Formula	Space group	Case	Method	Remark	Result
Cd2GaBiO6	R3	-	PBEsol	-	computed bandgap energy 0.00 eV
AuSnSb	P3m1	-	PBEsol	doubtful	ΔE relative to P-43m -43.47 meV per atom
anti-CdI2-type OTi2	-	+1% uniaxial strain along [0001]	LDA	-	computed bandgap energy 0.00 eV
hexagonal La2O3	P-3m1	+2% uniaxial strain along [11-20]	PBEsol	-	strain energy 1.768 meV per atom; uniaxial stress (tension positive) 1.858 GPa
NiO2Zn	Pmmm	-	PBEsol	-	transverse elastic wave velocity in the polycrystal 3.270 km/s; θD^el 521.1 K
CGe7Si2	R3m	at 6 GPa	HSE06	-	density of states N(E) averaged over approximately EF ± 0.2 eV 0.045 states/eV per atom
CdMg5Te6	P3m1	-	PBEsol	-	V/N 33.5 Å³/atom
Rb2I3BrF2	Cmcm	Amm2 order with 50% unlike pairs	optB88-vdW	-	average electron effective mass 0.39 m_0